Within PBEsol ΔSCF on r2SCAN geometries, In on Ga's site next to interstitial Ga in wurtzite GaN (P63mc) (charge +1, atom: N with 3 Ga at 1.92 to 1.94 Å and 1 In at 2.11 Å, 2.1 Å from the defect) (remark: such values missed their lab check) is found to have a N 1s core-electron binding energy shift (ΔCEBE) relative to the pristine lattice of 0.20 eV.
Within r2SCAN ΔSCF on r2SCAN+rVV10 geometries, an N atom (in C8H25N4Sn; bonded to H, 2 C and Sn; donating an H bond to O) of reacted Sn(NMe2)4 (turned into C8H25N4Sn (with H from the slab, on Hf and N)) on aminated monoclinic HfO2(001), with 3.8 bridging NH2 and 3.8 bridging OH per nm² (coverage 0.95 per nm²) (remark: not checked against measurements; the surface is metastable, as it has a lower form; other products may be lower) is found to have a N 1s BE shift vs. N bonded to 2 C and Sn in Sn(NMe2)4(g) of 0.98 eV, an initial-state contribution to the N 1s core-level shift relative to N bonded to 2 C and Sn in gas-phase Sn(NMe2)4 of 1.72 eV and a ΔEFS, final-state part of the N 1s CLS referenced to N bound to 2 C and Sn in gaseous Sn(N(CH3)2)4 of -0.74 eV.
The complex formed by aluminum-site calcium and aluminum-site hafnium (CaAl–HfAl) in aluminum nitride (charge 0, atom: N with 2 Al at 1.85 Å, 1 Hf at 1.98 Å and 1 Ca at 2.23 Å, 2.0 Å from the defect) was studied in r2SCAN ΔSCF (remark: such values missed their lab check), where its N 1s core-electron binding energy shift (ΔCEBE) relative to the pristine lattice equals -0.49 eV, its initial-state contribution to the N 1s core-level shift relative to the perfect crystal equals -0.23 eV and its core-hole screening component of the nitrogen 1s XPS chemical shift vs. the defect-free crystal equals -0.26 eV.
An N atom (bonded to 2 C and Hf; one of 2 alike) of intact adsorbed Hf(NMe2)4 on adsorbate-free β-Si3N4(10-10) (coverage 0.76 per nm²) was studied in PBEsol ΔSCF on r2SCAN+rVV10 geometries (remark: not checked against measurements; at best metastable, as a reacted form is lower; a bond of the surface opens), where its N 1s binding energy minus that of N bonded to 2 C and one Hf in Hf(NMe2)4 gas equals 1.54 eV.
Within PBEsol ΔSCF on r2SCAN+rVV10 geometries, an N atom (in C2H6N; bonded to 2 C, and to Si of the surface) of reacted Ta(NMe2)5 (split into C8H24N4Ta (on Co and Si) and C2H6N (on Si)) on clean Si-Co-Si trilayer-terminated CoSi2(111) (coverage 0.91 per nm²) (remark: not checked against measurements; other products may be lower) is found to have a core-level N 1s binding-energy shift (relative to N bonded to 2 C and Ta in gaseous Ta(NMe2)5, a mean over 5 such atoms, after adding the adsorbate-free surface's work function) of 0.34 eV.
An N atom (bonded to 3 Si at 1.67 to 1.79 Å; 3.3 Å from the defect's centre; 4.1 Å into the amorphous Si3N4 from the interface) at a Si dangling bond (backed by three N) with B in place of the Si (charge 0; 6.6 Å into the amorphous Si3N4 from the interface) in a stack of SiO2/Si3N4 interface was studied in PBEsol ΔSCF on HSE06 geometries (remark: atoms' shifts narrowly missed their lab check; one small model of the interface), where its ΔBE(N 1s) vs. the interior mean of defect-free amorphous Si3N4 equals -0.15 eV, its N 1s core-level shift in the initial-state approximation, relative to the average for atoms inside the amorphous Si3N4 in the absence of the defect equals -0.23 eV and its final-state term in ΔEB(N 1s), taking the interior mean of the defect-free amorphous Si3N4 as zero equals 0.08 eV.
Within r2SCAN ΔSCF on r2SCAN+rVV10 geometries, an N atom (bonded to C and Mo; accepting an H bond from O; one of 2 alike) of intact adsorbed Mo(NtBu)2(NMe2)2 on a-Al2O3 (7.2 OH/nm²) (coverage 0.45 per nm²) (remark: not checked against measurements; one small patch, and a learned potential made the glass; the surface is metastable, as it has a lower form; at best metastable, as a reacted form is lower; a bond of the surface opens) is found to have a core-level N 1s binding-energy shift (relative to N bonded to C and Mo in gaseous Mo(NtBu)2(NMe2)2) of 0.77 eV, an initial-state part of the N 1s shift (relative to N bonded to C and Mo in gaseous Mo(NtBu)2(NMe2)2) of 1.38 eV and a final-state (screening) part of the N 1s shift (relative to N bonded to C and Mo in gaseous Mo(NtBu)2(NMe2)2) of -0.61 eV.
Within r2SCAN ΔSCF on r2SCAN+rVV10 geometries, an N atom (in C8H21HfN2O; bonded to 2 C and Hf; one of 2 alike) of the adsorbed product of the step O-Hf(NEt2)3* + H2O → O-Hf(NEt2)2(OH)* + HNEt2 (earlier: Hf(NEt2)4 binds at O-H and loses NEt2 as HNEt2) on α-cristobalite SiO2(101) with 4.9 single silanols per nm² (coverage 0.61 per nm²) (remark: not checked against measurements; the product may have lower forms) is found to have a N 1s CLS referenced to N bonded to 2 C and Hf in free Hf(NEt2)4 molecule of 0.02 eV and an initial-state part of the N 1s shift (relative to N bonded to 2 C and Hf in gaseous Hf(NEt2)4) of 0.42 eV.
An N atom (bonded to 1 H at 1.01 Å, 1 Al at 1.91 Å and 2 Ga at 1.97 Å; bonded to the added H; 1.3 Å into the Al0.25Ga0.75N from the interface at the N face (000-1) of GaN) at interstitial H (charge +1; 2.3 Å into the Al0.25Ga0.75N from the interface at the N face (000-1) of GaN) in a stack of Al0.25Ga0.75N coherently grown on (0001)-oriented GaN was studied in PBEsol ΔSCF on HSE06 geometries (remark: atoms' shifts narrowly missed their lab check; one small model of the interface; the alloy is an ordered stand-in; includes this model's interface dipole), where its EB(N 1s) − ⟨EB⟩(N 1s inside defect-free GaN) equals 1.03 eV, its N 1s initial-state shift with respect to the average binding energy in the interior of the GaN without the defect equals 0.51 eV and its final-state contribution to the N 1s binding-energy shift relative to the mean line inside defect-free GaN equals 0.52 eV.
Within HSE06 ΔSCF, an N atom (bonded to 2 Si at 1.67 to 1.74 Å and 1 Ga at 1.97 Å; 2.7 Å from the defect's centre; 1.2 Å into the amorphous Si3N4 from the interface at the Ga face (0001) of GaN) at an N vacancy (charge +1; 3.4 Å into the amorphous Si3N4 from the interface at the Ga face (0001) of GaN) in a stack of Si3N4/GaN (polar faces) (remark: atoms' shifts narrowly missed their lab check; one small model of the interface; includes this model's interface dipole) is found to have an EB(N 1s) − ⟨EB⟩(N 1s inside defect-free GaN) of 0.44 eV.
Within HSE06 ΔSCF, an N atom (bonded to 2 Al at 1.89 to 1.90 Å and 2 Ga at 1.96 to 1.97 Å; 3.2 Å from the defect's centre; 4.1 Å into the Al0.25Ga0.75N from the interface at the Ga face (0001) of Al0.25Ga0.75N) at an N vacancy (charge 0; spin moment 1 μB; 4.0 Å into the Al0.25Ga0.75N from the interface at the Ga face (0001) of Al0.25Ga0.75N) in a stack of Al2O3 on Al0.25Ga0.75N(0001) (remark: atoms' shifts narrowly missed their lab check; one small model of the interface; the glass has partly ordered; the mean of any spin-split line) is found to have an EB(N 1s) − ⟨EB⟩(N 1s inside defect-free Al0.25Ga0.75N) of -0.30 eV.